Computed values

| compound | system | method | remark | vacancy binding energy, E_b, with a neighbouring Zr vacancy (positive if attractive) [eV] |
|---|---|---|---|---|
| Bi_Zr in a-Zr41Si11N48 | site average | PBEsol on r2SCAN geometries | not checked against measurements; a learned potential made the glass; some hops differ from the host atom's; sites were chosen for an easy hop of the host's atom | -0.13 |